According to PBEsol with the coupling to phonons, YRh6Si3P (P-6m2) has a Sommerfeld coefficient γ of 9.06 mJ/(mol K²).